When trigonal AgCd in P31m, #157 is calculated with r2SCAN, the formation energy from the elements is -0.07 eV atom⁻¹. When AgCd (Pm-3m) is measured, the formation enthalpy is -10.9 kJ/mol (298 K).